Crystal	Symmetry	Case	Method	Remark	Result
amorphous Ga-Zn oxide (Ga:Zn = 1:2)	-	Zn atom (bonded to 4 O; 3.65 Å from the defect) at an O vacancy with one H 4.0 Å away (charge -1; as H on metal; the missing O was bonded to 1 Ga and 2 Zn; the metals nearest to the vacant site are Zn at 1.4 Å, Zn at 1.7 Å, Ga at 2.1 Å, Ga at 3.1 Å and Zn at 3.2 Å)	r2SCAN	not checked against measurements; a learned potential made the glass; metals trap two of the electrons, and in HSE06 such forms are almost never as stable as charge +1; without the cell's charged background, about 0.2 eV higher per unit of positive charge; with the core hole its sign may differ	Zn 1s BE shift (initial state only) vs. mean Zn BE of the defect-free film -0.03 eV; initial-state Zn 1s core-level shift (CLS) from the same atom's binding energy in the pristine structure 0.16 eV
aqueous oxidation of the Ge-H bond of GeH2(GeH3)-H (a cluster model of germanium) by H2O2 with F⁻	-	3 further explicit waters, etchant at 1 mol/L, its parts already together, one-step oxidation	LC-ωPBE-D3(BJ)/SMD//B3LYP-D4	this method missed its lab check	G(reactant complex) − G(separated reactants) at 25 °C 21.2 kJ mol⁻¹; TS free energy vs. isolated reactants (Ge-O and H-O made, Ge-H and O-O broken, with H transfer) at 25 °C 191.9 kJ mol⁻¹; relative Gibbs energy of the post-reaction complex (25 °C, separated reactants as zero) -339.2 kJ mol⁻¹
single Pb adatom supported on a WS$_2$ monolayer sheet	-	-	PBEsol	the same calculation in r2SCAN+rVV10 missed its lab check on metal adatoms	adatom adsorption energy E$_{ads}$ (gas-phase atom as zero, negative if bound) -0.954 eV
AlRh	Pm$\bar{3}$m, No. 221	vacancy-assisted copper migration, on Rh's site, paired with a vacancy of Rh	optB86b-vdW on r²SCAN geometries	not checked against measurements; an upper bound; activation energies built on it missed their lab check	barrier to long-range 3D migration 3.28 eV; energy of the highest solute–vacancy exchange transition state above the lowest-energy solute–vacancy pair 2.19 eV
a-InGaZnO (In:Ga:Zn = 1:2:1)	-	O atom (bonded to 2 Ga and 1 Zn; 3.03 Å from the defect) at an O vacancy holding one H (charge +1; as H on metal; the missing O was bonded to 1 In, 1 Ga and 1 Zn; nearest metals Zn at 2.0 Å, Ga at 2.0 Å, In at 2.9 Å, Ga at 3.1 Å and Ga at 3.2 Å)	LAK on r²SCAN geometries	such values missed their lab check; a learned potential made the glass	¹⁷O QCC (C_Q) 4.52 MHz
c-Si	-	oxygen–platinum complex (O$_{\mathrm{i}}$–Pt$_{\mathrm{Si}}$), net spin 1 μB at charge +1 and 0 μB at charge 0	r2SCAN	one charge would lose its carrier to a band; such energies were too low in their lab check	E$_{em}$ for electron capture at q = +1 (vertical, if radiative) 0.69 eV; vertical absorption energy for exciting a valence band electron to the defect at charge +1 0.08 eV
initially bare cubic TaN(100), then modified (added Cl: 1.3 per nm²)	-	recoil ejection of Cl from the surface, kick along the outward normal to the Cl atom, which has 1 Cl-Ta bond to the surface and is outermost, 0.77 nm² cell at 0 K	r²SCAN molecular dynamics	not checked against measurements; the fragment may still share charge with the slab where its flight was stopped	estimated residual outward kinetic energy of Cl after escape, for a recoil energy of 4.672 eV 0.12 eV
AlSc	Pm$\bar{3}$m, No. 221	copper replacing scandium (Cu$_{\mathrm{Sc}}$), rich limits set by the pure elements or spontaneous vacancies, ignoring other compounds	optB86b-vdW on r²SCAN geometries	not checked against measurements; may not be converged with the cell's size	Cu impurity formation energy in the Sc-rich limit, referenced to bulk Cu 0.82 eV; Cu impurity formation energy in the Al-rich limit, referenced to bulk Cu -0.13 eV